* gaseous Al(OSiH3), name: (siloxo)aluminium: PBE0-D3(BJ)//ωB97X-D3(BJ) (remark: not checked against measurements) vertical IP 9.02 eV, adiabatic ionization potential 8.82 eV
* amorphous Ga2O3, Ga atom (bonded to 4 O and 1 H; to 5 O without the defect; 1.93 Å from the defect) at an O vacancy holding one H (charge -1; as H on metal; the missing O was bonded to 3 Ga; nearest metals Ga at 1.3 Å, Ga at 1.6 Å, Ga at 2.6 Å, Ga at 3.5 Å and Ga at 3.5 Å): HSE06 on r²SCAN geometries (remark: such values missed their lab check; a learned potential made the glass; metals trap two of the electrons, and in HSE06 such forms are almost never as stable as charge +1) ⁷¹Ga QCC (C_Q) -21.4 MHz
* the reaction cod* → cyclo[CH2CH2CHCHCH2CHCHCH]* + H* on Rh(111), cod: 1,5-cyclooctadiene: harmonic transition-state theory on r²SCAN+rVV10//rev-vdW-DF2 (remark: the same calculation in rev-vdW-DF2 missed its lab check on barriers; the slab's lower magnetic state isn't used) log₁₀ of the forward rate constant kf (s⁻¹) at 200 °C 11.5, log₁₀ of the forward rate constant kf (s⁻¹) at 300 °C 11.7, log₁₀ of the forward rate constant kf (s⁻¹) at 400 °C 11.9, log10 of the site-normalized backward rate constant in s⁻¹ at unit coverages, 300 °C 4.6, log₁₀ of the surface reaction probability per collision from the gas phase at 300 °C 0.0
* fluorinated α-Al2O3(0001), with 5.1 terminal F and 5.1 bridging F per nm², recoil ejection of AlF from the surface, kick along the outward normal to the group AlF as a whole, which has 2 Al-O and 1 Al-F bonds to the surface and whose Al lies 1.61 Å below the highest atom, 1.37 nm² cell at 0 K, one trajectory after a recoil of 14.15 eV: r²SCAN molecular dynamics largest force drawing AlF back toward the surface 7.45 eV/Å, AlF height relative to its initial position at maximum force 0.940 Å, AlF exit angle relative to the normal as it clears the surface 18 °, E∥ of AlF as it clears the surface 0.20 eV, rovibrational kinetic energy of AlF as it clears the surface 0.18 eV, kinetic energy Ek of the slab as the AlF comes free of the surface 0.99 eV
* amorphous In-Ga-Zn oxide (In:Ga:Zn = 2:1:2), In atom (bonded to 5 O; to 6 O without the defect; 2.60 Å from the defect) at an O vacancy holding two H (charge +2; as one H on metal and a hydroxyl; the missing O was bonded to 2 In, 1 Ga and 1 Zn; nearest metals Zn at 1.9 Å, In at 2.2 Å, Ga at 2.4 Å, In at 2.6 Å and Zn at 3.2 Å): r2SCAN (remark: such values missed their lab check, which had only other elements; a learned potential made the glass) QCC C_Q for In-115 -181 MHz, η (EFG) 0.49
* a single Mg adatom on bare MgO(100): rev-vdW-DF2 (remark: the same calculation in r2SCAN+rVV10 missed its lab check on metal adatoms) E_ads (vs. isolated atom, negative = bound) -0.367 eV
* Pca2₁ ZrO2 with 6.25% Sc on cation sites, compensated by vacancies on 1.56% of O sites, (111) growth plane, -2% biaxial strain, disorder represented by a single quasi-random Zr30Sc2O63 supercell: HSE06 on r²SCAN+rVV10 geometries (remark: not checked against measurements) calculated E_gap (counting any defect levels) 4.88 eV
* gaseous MoF3Cl, name: chlorotrifluoromolybdenum: ωB97X-D3(BJ) net atomic charge of molybdenum in the Hirshfeld scheme 0.91 e, charge on each fluorine atom by Hirshfeld partitioning -0.24 e, net atomic charge of chlorine in the Hirshfeld scheme -0.18 e, Hirshfeld ρs(Mo) 1.58, Hirshfeld spin population per F atom 0.09, Hirshfeld ρs(Cl) 0.14
* OsAl (Pm-3m), Os lattice sites left vacant at random, Os-site fraction 12%, overall site fraction 6.1/100: r²SCAN on PBEsol geometries estimated relative weight of Al states in the Fermi-level PDOS 1 %, estimated relative weight of Os states in the Fermi-level PDOS 99 %
* Si, In–vacancy pair (In_{Si}–V_{Si}), lowest-energy structure taken separately for each charge: HSE06 shift of the defect formation energy on -1.5% hydrostatic volume change, q = +1, Fermi level pinned at the valence band maximum -114 meV, shift of the defect formation energy on +1.5% hydrostatic volume change, q = +1, Fermi level pinned at the valence band maximum 98 meV, ΔEf at -2% biaxial strain in the (001) plane, lowest-energy defect orientation, q = +1, EF = E_VBM -150 meV, ΔEf at +2% biaxial strain in the (001) plane, lowest-energy defect orientation, q = +1, EF = E_VBM 281 meV, formation enthalpy change of the defect in charge state +1 with uniaxial loading along [110] to -1% strain, preferred orientation, Fermi energy at the valence-band edge -15 meV, formation enthalpy change of the defect in charge state +1 with uniaxial loading along [110] to +1% strain, preferred orientation, Fermi energy at the valence-band edge 30 meV
* gaseous Ru(NH2)3, name: triamidoruthenium: ωB97M-V//ωB97X-D3(BJ) (remark: not checked against measurements; a ground state's spin is unsure) adiabatic ionization potential 7.64 eV
* intermediate of the gas-phase reaction HfCl4 + SiH3OSiOSiH3 → Hf(SiCl(OSiH3)2)Cl3, singlet, with both the old and the new bonds; second reactant: a molecular model of a twofold Si, which is a silylene; surface modeled: silica: ωB97M-V//ωB97X-D3(BJ) (remark: not checked against measurements) ΔH_298 with respect to the isolated reactants -105.5 kJ/mol
* AlCl3 adsorbed on bare Si0.5Ge0.5(100), with buckled dimers (p(2×2)), coverage 0.82 per nm², intact: r²SCAN+rVV10 (remark: this method missed its lab check; one random arrangement of the alloy; counts from the monomer, though the vapour can be largely dimers) adsorption energy (negative if bound) -2.03 eV
* unsupported 6-cation-layer ZrO2 (110) slab cleaved from the tetragonal P42/nmc phase, 3.6 × 3.6 × 5.2 Å cell setting, 2×1 lateral supercell, adsorbate-free, no symmetry breaking allowed: r²SCAN+rVV10 (remark: not checked against measurements; keeps its phase only while its symmetry is held) average net cation charge from Bader analysis in cation layer 1 from the surface, mean of both surfaces 2.60 e, average net cation charge from Bader analysis in cation layer 2 from the surface, mean of both surfaces 2.67 e, average net cation charge from Bader analysis in cation layer 3 from the surface, mean of both surfaces 2.68 e
* Si2N2O (Cmc2_1), Al–vacancy complex (Al_{Si}–V_{O}), charge 0, spin 1/2, about C1 symmetry, nucleus: N with 2 Si at 1.69 to 1.70 Å and 1 Al at 1.80 Å, 3.88 Å from the atom with the most spin: r²SCAN on HSE06 geometries (remark: this charge is never the stable one) ¹⁴N quadrupole coupling constant e²qQ/h -1.68 MHz, spin density integrated over the atom's Voronoi cell 0.029 electrons
* loss of one I atom from adsorbed CH3I to the surface, forming CH3* and I*, on Al-terminated Al3Ta(110): optB88-vdW//rev-vdW-DF2 (remark: the same calculation in rev-vdW-DF2 missed its lab check) activation energy from the adsorbed reactant 0.50 eV, energy of the activated complex relative to the reactant in the gas phase 0.00 eV
* Al4Ca (I4/mmm), Al–Ca vacancy pair: PBEsol (remark: the same calculation in r2SCAN missed its lab check on diffusion in compounds; a lower path may exist) basal-plane migration energy 2.02 eV, basal-plane diffusion activation energy Q, E_f + Em, stoichiometric composition at 300 °C 3.00 eV, activation energy for basal migration, measured from the lowest-lying metastable configuration on the path 1.71 eV
* gaseous TeF4, name: tellurium tetrafluoride: CCSD(T)//ωB97X-D3(BJ) electron affinity E(optimized neutral) − E(optimized anion) 1.85 eV
* amorphous InGaZnO4 of low density (4.75 g/cm³), In atom (bonded to 5 O; 3.61 Å from the defect) at interstitial H (charge -1; as H on metal; nearest metals In at 1.8 Å, Ga at 2.8 Å, In at 3.1 Å, In at 3.1 Å and Zn at 3.2 Å): r2SCAN (remark: such values missed their lab check, which had only other elements; a learned potential made the glass; usually not the lowest form at this charge) QCC C_Q for In-115 249 MHz, η (EFG) 0.62
* Co at the coincidence interface of Ru(0001) with N-terminated wurtzite AlN(000-1), one solute atom per 0.76 nm², matched at 4:3 surface cells, rotated by 30°, AlN strained by 0.5% and 0.5%: r2SCAN (remark: this method missed its lab check; an idealized interface, with no sites tried inside the AlN) Rice-Wang change in work of separation per solute atom, solute on the Ru fracture surface (negative if embrittling) -0.04 eV, areal change in interface separation energy caused by the solute, solute left on the Ru surface -0.01 J m⁻²
* oxidative addition reaction RhCl(PF3) + CH4 → RhH(CH3)Cl(PF3) in the gas phase: ωB97X-D3(BJ) C···H distance for the cleaved bond in the product 2.53 Å, Mayer bond order between the formerly bonded C and H atoms in the product 0.03, length of the new rhodium–carbon bond in the reaction product 2.02 Å, product Mayer bond order for the newly created Rh–C bond 1.07, length of the new rhodium–hydrogen bond in the reaction product 1.50 Å, product Mayer bond order for the newly created Rh–H bond 0.93
* hydroxylated (0001) slab of wurtzite ZnO (bridging OH: 5.6 nm⁻²), N atom (in C6H18N3Sn; bonded to 2 C and Sn, and to Zn of the surface; one of 2 alike) of the adsorbed product of the step O-H* + Sn(NMe2)4 → O-Sn(NMe2)3* + HNMe2, adsorbate coverage of 0.92 per nm²: r²SCAN ΔSCF on r²SCAN+rVV10 geometries (remark: its lab check passed, but had no case like this; the slab has an unscreened polarization field; the slab's own field lowers the top's lines by roughly 0.2 eV against the substrate's; the product may have lower forms) N 1s core-electron binding energy (CEBE) from the adsorbate-free substrate's vacuum level on a scale anchored to one measured line 401.11 eV
* vapor-phase elimination of atomic I from TaCl2I to give TaCl2: r²SCAN-D4//ωB97X-D3(BJ) (remark: not checked against measurements; a ground state's spin is unsure) bond dissociation energy D_0 3.38 eV
* Be (P63/mmc), cleavage on the (10-11) plane, cut between atomic planes 1.43 Å apart: r2SCAN decohesion energy without relaxation at a separation of 1.4 Å beyond the equilibrium interplanar spacing 3.510 J m⁻², decohesion energy without relaxation at a separation of 1.9 Å beyond the equilibrium interplanar spacing 3.762 J m⁻², decohesion energy without relaxation at a separation of 2.6 Å beyond the equilibrium interplanar spacing 3.887 J m⁻², decohesion energy without relaxation at a separation of 3.6 Å beyond the equilibrium interplanar spacing 3.965 J m⁻², unrelaxed cleavage energy at full separation 3.996 J m⁻²
* Pca2₁ ZrO2 with 6.25% Mg on cation sites, compensated by vacancies on 3.12% of O sites, (111) growth plane, 0% biaxial strain, disorder represented by a single quasi-random Zr30Mg2O62 supercell: r²SCAN+rVV10 effective coordination number (ECN) of Mg 5.4, average length of bonds to Mg 2.088 Å, effective coordination number (ECN) of Zr 6.6, average length of bonds to Zr 2.136 Å, effective coordination number (ECN) of O 3.4, average length of bonds to O 2.134 Å
* the gas-phase reaction SiF3CH3 → CH3F + SiF2: rev-vdW-DF2//PBE0-D3(BJ) (remark: not checked against measurements) heat of reaction, ΔH, at 298 K 371.6 kJ/mol
* aqueous [Au(NH3)(OH)(H2O)2]²⁺, square planar, singlet: B3LYP-D4/C-PCM with no outer waters highest ν_harm 3732 cm⁻¹
* formation of Mo(NH)Cl* and HCl* from Mo(HCl)(NH)Cl* on the Mo/N-terminated (001) facet of β-phase Mo2N: RPBE//rev-vdW-DF2 (remark: this method puts whole depositions too far uphill) reaction energy relative to isolated adsorbed species, without coadsorbate interactions 0.05 eV
* BaZn2 (C2/c), r2SCAN-relaxed structure, c < b < a: r²SCAN + Boltzmann transport with a constant relaxation time (remark: this method missed its lab check on Hall coefficients for a constant mean free path; in the main functional it relaxed into a higher symmetry; the mean Hall coefficient's sign depends on the scattering that is assumed) orientation-averaged normal Hall coefficient at 295 K (low field, negative for n-type conduction) 1.07 ×10⁻¹⁰ m³/C
* H adsorbed on the Ni/Si-terminated NiSi(111) surface with 7.8 preadsorbed Si atoms per nm², slab cell with a surface area of 1.16 nm²: RPBE//rev-vdW-DF2 (remark: the same calculation in rev-vdW-DF2 missed its lab check on clean surfaces; the surface itself rearranges) energy of formation from H2(g) -0.19 eV, change in adsorption energy relative to the clean surface (positive = weaker binding) 0.34 eV
* GaAs, O substituting for As, lowest-energy structure taken separately for each charge: HSE06 V_rel (q = +1, EF = VBM) -13.5 Å³, relaxation volume in charge state +1 with the Fermi level at the conduction band minimum 5.4 Å³, sensitivity of the defect formation energy to biaxial tensile strain in the (001) plane, charge state +1, electron chemical potential at the VBM 70 meV/%, strain derivative of the defect formation energy for uniaxial stress along [110] (tensile strain positive), charge state +1, EF at the VBM, minimum over defect orientations -4 meV/%, maximum strain derivative of the defect formation energy over orientations, uniaxial tension along [110], charge state +1, Fermi level at the VBM 73 meV/%
* gas-phase dissociative ionization e⁻ + V(OMe)3 → V(OMe)2 + OCH3⁺ (rearranged) + 2 e⁻: r²SCAN-D4//ωB97X-D3(BJ) (remark: not checked against measurements) reaction threshold energy from thermochemistry at 0 K 10.86 eV